Calculated properties

[DD-r2SCAN] 4H-SiC, Mg_Si–As_Si complex, energetically preferred configuration in each charge state (remark: its two charges lie on unlike sites or axes; not checked against measurements): ε(+/0) − E_v = 0.54 eV, ∂(ε(+1/0) − E_VBM)/∂P = 0 meV/GPa, pressure coefficient of E_C − ε(+1/0) = 3 meV/GPa
[rev-vdW-DF2] CH3CH(CH2)CH3 ligand loss from Al(CH3CH(CH2)CH3)(Me-amd)* to give Al(Me-amd)* and CH3CH(CH2)CH3* on the Al/Ru termination of RuAl(110), Me-amd: N,N'-dimethylacetamidinate: breaking Al-C bond distance at the TS = 2.38 Å, ν_imag of the transition state (magnitude, slab frozen) = 108 1/cm, total net Bader charge of the adsorbed species in the TS geometry = 0.79 e, E_ZPE(TS) − E_ZPE(IS) = 0.02 eV
[RPBE//rev-vdW-DF2] the reaction Co(acac)3* → Co(acac)2* + acac* on Si-terminated CoSi2(111) precovered with 4.0 Si per nm², 1.49 nm² cell, acac: acetylacetonate (remark: DFT didn't follow the whole path; the reactant is unbound in this method, so this means little): activation barrier relative to the adsorbed reactant = 0.13 eV
[r2SCAN+rVV10] Pca2₁ ZrO2 with 12.5% Ga on cation sites, compensated by vacancies on 3.12% of O sites, film constrained in plane to the (111) net of the polar phase, biaxially strained by +2%, own lowest-energy orientation, alloy modeled by one Zr28Ga4O62 SQS (remark: not checked against measurements; the polar phase is strongly distorted; the best-oriented polar phase is strongly distorted): energy relative to the polar orthorhombic Pca2_1 film = -1.6 meV per formula unit
[PBEsol + Landauer transport] Co-decorated Σ7(321)/[-111] STGB in fcc-Ir, substitutional at Ir site, 3.62 solute atoms/nm² (remark: the same calculation in r2SCAN missed its lab check on pure metals' clean boundaries; what a magnetic solute adds depends strongly on the functional; may not be converged): solute-induced increase in specific grain boundary resistance = 0.072 fΩ m², Sharvin-corrected specific resistance = 0.796 fΩ m², electron reflection coefficient R (mean) = 61.6 %, Landauer–Büttiker conductance per unit area = 0.7744 ×10¹⁵ S/m²
[DD-PBE0 on HSE06 geometries] Ge-I, V_Ge–P_Ge complex, expt. lattice, Q = 0, spin state S = 1/2, point symmetry ≈ Cs (remark: probably depends on the cell's size; sensitive to the k-mesh): total germanium spin population = 0.99 electrons, total phosphorus spin population = 0.01 electrons
[ωB97M-V//ωB97X-D3(BJ)] Cu(iPr-amd) + O → Cu(CH3CH(CH3)NC(CH3)NC(CH3)CH3) + OH in the gas phase, iPr-amd: N,N'-diisopropylacetamidinate (remark: this method missed its lab check on transition metals' reaction enthalpies): enthalpy of reaction at 298 K = -86.7 kJ/mol, ΔG_rxn (100 °C, 1 bar) = -96.5 kJ/mol, ΔG_rxn (200 °C, 1 bar) = -99.9 kJ/mol, ΔG_rxn (300 °C, 1 bar) = -103.4 kJ/mol, ΔG_rxn (400 °C, 1 bar) = -107.1 kJ/mol
[r²SCAN] amorphous indium-zinc oxide (2:1 In:Zn), In atom (bonded to 6 O at 2.07 to 2.46 Å), undefected host, quenched structure no. 6 (remark: such values missed their lab check, which had only other elements; a learned potential made the glass): C_Q (e²qQ/h) of ¹¹⁵In = 230 MHz, quadrupole asymmetry parameter η = 0.84